DFT results

Crystal, Space group, Theory, Formation energy from the elements [eV/atom], lab value
Bi2GeTe4, No. 160, r2SCAN+D4, -0.2, "Bi2GeTe4 (R-3m): formation enthalpy = -149.8 kJ/mol, or -0.2218 eV/atom (298 K, EMF)"
Ge5Te6, R-3m, r2SCAN+rVV10, 0.0, -
Zn2CoTeO6, R3, r2SCAN+U, -1.5, -
O8SnZr3, No. 2, r²SCAN, -3.2, -